the (100) Pt₂AuGa₂ surface (space group #127) (7.4 Å film) was studied in MS-B86bl, where its mean density of states in a window of roughly ±0.2 eV centred on E_F equals 0.334 states/eV per atom.

Within HSE06, the (100) V₄NiGa surface (space group #65) (3.9 Å film) is found to have a mean density of states in a window of roughly ±0.2 eV centred on E_F of 0.887 states/eV per atom.